transition-state theory on r2SCAN+rVV10 (no better than guessing on published processes) gives the initial uptake of (cyclopentadienyl)tris(dimethylamido)hafnium after the inhibitor 1-octanethiol (100 Pa; a layer with a one-molecule gap in each cell wherever it stays) on bare Cu(111) versus amorphous SiO2 with 4.1 OH per nm² (precursor at 10 Pa) (remark: this method missed its lab check on sticking probabilities; first steps on ideal surfaces, not a film's selectivity; one patch of a glass that a learned potential made; the slab has a lower form; this approach missed its lab check on selectivity; uptake on Cu(111) is rough) a log10 of the uptake rate on Cu(111) over that on SiO2 (150 °C) of -69.9 and a log10 of the uptake rate on Cu(111) over that on SiO2 (250 °C) of -57.8.